Fr2PdH6 in Fm-3m, 2 GPa | r²SCAN+SOC | mean atomic volume: 19.0 Å³ per atom
V2Ag5Au3 in Amm2 | r2SCAN meta-GGA | mean atomic volume: 17.0 Å³ per atom
CaMg2ZnBi2N6 in P1 | DFT (PBEsol) | mean atomic volume: 15.0 Å³ per atom
BaSrY2Se6 in Cm | MACE-MPA-0+D3(BJ) (machine-learned potential) (remark: doubtful: it relaxed to a cell whose proportions differ from the given one's by over 8%) | mean atomic volume: 30.6 Å³ per atom
Cu2SO in Fmmm | MS1 | mean atomic volume: 14.4 Å³ per atom
AlSiP in Cm | DFT-LDA | mean atomic volume: 20.1 Å³ per atom
Ca3Al2Te6 in R3, (0001) plane strained biaxially by -3% | DFT (PBEsol) | mean atomic volume: 35.0 Å³ per atom
Al3P2As in Imm2, 3 GPa | r2SCAN meta-GGA | mean atomic volume: 20.6 Å³ per atom